Computed values

Crystal & Space group & Method & N(E) within ~0.4 eV of E_F [states/eV per atom] \\
\hline
CdSn5O6 & No. 99 & MS2 & 0.163 \\